First-principles data

According to r2SCAN+DMFT at 600 K with no U on the anions, monoclinic Mn₂CrSbO₆ (space group P2₁/c) has a photon energy at which an insulator's DMFT absorption coefficient reaches 5 μm⁻¹ of 2.6 eV, a solar absorptance α_s of a 200 nm thick film (DMFT) of 19.1 %, a DMFT absorption coefficient at 633 nm of 0.0 per μm, a 633 nm optical reflectivity within DMFT of 15 % and an energy gap of the paramagnetic state in the DFT+DMFT calculation of optical properties of 2.1 eV.
At the HSE06 level, Ag2CdSnTe4 (space group I-4) shows a highest zone-centre vibrational wavenumber from HSE06, excluding the LO shift of 182 cm-1, a maximum IR mode intensity calculated with HSE06 of 213 km/mol per formula unit, a volume-normalised total infrared band strength at the HSE06 level of 2.71 km/mol per Å³, a HSE06 intensity of the strongest IR band as a share of the total IR intensity of 29 % and a HSE06 frequency of the most intense IR mode of 181 cm-1.
At the r2SCAN, from the optical spectrum level, Sc2CrC3 (space group Pbam) shows a Drude plasma energy ħω_p of 2.71 eV.
At the r2SCAN, harmonic level, orthorhombic Ti₃CrAl₂ (space group Cmmm) shows a highest lattice vibrational frequency from the r2SCAN meta-GGA of 405 cm-1, a r2SCAN frequency of the softest cell-doubling mode (imaginary shown as negative) of 55 cm-1 and a ratio of the upper to the lower edge of the first phononic band gap (r2SCAN, 1 if gapless) of 1.00.